Simulation summary

When a neutral oxygen-site vacancy (site 4 of 9) in La5YO9 [Cm] (45-atom supercell, referenced to the pure elements) is calculated with r2SCAN meta-GGA, the formation energy is 6.81 eV.

When ordered Sn0.5Si0.5O2 [P-42_1m] is calculated with DFT (PBEsol), the lattice constant a is 4.471 Å and the lattice constant c is 5.938 Å.

We ran r2SCAN meta-GGA on a nitrogen atom occupying an oxygen lattice site (5-fold site) in YBaCuFeO5 [P4mm] (20% N-doped) and found that its density of states within about 0.4 eV of the Fermi level is 0.191 states/eV per atom, its spin polarisation near the Fermi level is 41.26 %, its net spin moment of the cell is 3.768 μB and its largest spin moment on one atom is 3.076 μB.

When Al substituting for Zr (4-fold site) in Zr3N4 [Fd-3m] (16.7% Al) is calculated with RPBE, the net spin moment of the cell is 0.968 μB and the largest spin moment on one atom is 0.075 μB.